Formula	System	Method	Remark	Result
α-cristobalite SiO2(101) with 4.9 single silanols per nm²	C atom (in a molecule with no bond to the surface; bonded to 3 H and C; one of 3 alike) of intact adsorbed NEt3, coverage 0.61 per nm²	HSE06 ΔSCF on r²SCAN+rVV10 geometries	not checked against measurements	core-level C 1s binding-energy shift (relative to C bonded to 3 H and C in gaseous NEt3) 0.03 eV
hydroxyl-covered monoclinic HfO$_2$($\bar{1}$11) with OH densities of 2.3 nm⁻² (terminal) and 2.3 nm⁻² (bridging)	C atom (bonded to 3 H and N; one of 6 alike) of intact adsorbed SiH(NMe2)3, surface coverage 0.76 nm⁻²	r²SCAN ΔSCF on r²SCAN+rVV10 geometries	not checked against measurements	E$_B$(C 1s) − E$_B$(C 1s, C bonded to 3 H and N in gas-phase SiH(NMe2)3) -0.61 eV; initial-state contribution to the C 1s core-level shift relative to C bonded to 3 H and N in gas-phase SiH(NMe2)3 0.69 eV; final-state (screening) part of the C 1s shift (relative to C bonded to 3 H and N in gaseous SiH(NMe2)3) -1.30 eV
bare Ru(0001) slab	C atom (bonded to H and 2 C) of intact adsorbed pyridine, surface coverage 0.99 nm⁻²	r²SCAN ΔSCF on r²SCAN+rVV10 geometries	not checked against measurements	core-level C 1s binding-energy shift (relative to C bonded to H and 2 C in gaseous pyridine, 1.39 and 1.39 Å from its heavy neighbours, after adding the adsorbate-free surface's work function) -1.43 eV; initial-state part of the C 1s shift (relative to C bonded to H and 2 C in gaseous pyridine, 1.39 and 1.39 Å from its heavy neighbours, after adding the adsorbate-free surface's work function) 1.88 eV; final-state (screening) part of the C 1s shift (relative to C bonded to H and 2 C in gaseous pyridine, 1.39 and 1.39 Å from its heavy neighbours, after adding the adsorbate-free surface's work function) -3.31 eV
F-terminated amorphous Al$_2$O$_3$ (7.2 F nm⁻²)	C atom (bonded to 3 H and N; one of 2 alike) of intact adsorbed HNMe2, surface coverage 0.90 nm⁻²	PBEsol ΔSCF on r²SCAN+rVV10 geometries	not checked against measurements; one small patch, and a learned potential made the glass; the surface is metastable, as it has a lower form	core-level C 1s binding-energy shift (relative to C bonded to 3 H and N in gaseous HNMe2) 0.97 eV
Mo(110) with one threefold-site O atom per two top-layer Mo atoms (2×1 periodicity)	C atom (bonded to H, C and S; one of 2 alike) of intact adsorbed thiophene, surface coverage 0.89 nm⁻²	RPBE ΔSCF on r²SCAN+rVV10 geometries	not checked against measurements	core-level C 1s binding-energy shift (relative to C bonded to H, C and S in gaseous thiophene, after adding the adsorbate-free surface's work function) -1.29 eV
bare Ir(111) slab	C atom (bonded to O and Mo; one of 3 alike) of intact adsorbed Mo(CO)6, surface coverage 0.98 nm⁻²	RPBE ΔSCF on r²SCAN+rVV10 geometries	not checked against measurements; at best metastable, as a reacted form is lower	C 1s core-level shift (work function of the adsorbate-free surface added) with respect to C bound to O and Mo in gaseous molybdenum hexacarbonyl -2.22 eV
RuAl(110) (clean surface)	C atom (bonded to O and S, and to 2 Ru of the surface) of intact adsorbed COS, surface coverage 1.00 nm⁻²	RPBE ΔSCF on r²SCAN+rVV10 geometries	not checked against measurements; at best metastable, as a reacted form is lower	binding-energy shift ΔE$_b$ of the C 1s photoemission peak after adding the work function of the surface without adsorbates, taking C attached to O and S in gas-phase COS as zero -5.04 eV
AlN(10$\bar{1}$0) (clean surface)	C atom (bonded to 2 O, and to N of the surface) of intact adsorbed CO2, surface coverage 1.08 nm⁻²	PBEsol ΔSCF on r²SCAN+rVV10 geometries	not checked against measurements; less sure, as electrons probably drifted into a level that the hole pulls down	C 1s binding energy shift relative to C bonded to 2 O in gas-phase CO$_2$ -3.35 eV
SiO$_2$/4H-SiC (polar faces, model 3)	C atom (bonded to 4 Si at 1.90 to 1.96 Å; 1.9 Å from the defect's centre; 1.2 Å into the 4H-SiC from the interface at the Si face (0001) of 4H-SiC) at a Si dangling bond (backed by three C) (charge 0; spin moment 1 μB; 0.7 Å into the 4H-SiC from the interface at the Si face (0001) of 4H-SiC) in a stack	PBEsol ΔSCF on HSE06 geometries	atoms' shifts narrowly missed their lab check; one small model of the interface; the mean of any spin-split line	C 1s CLS vs. the same atom with the defect absent 0.04 eV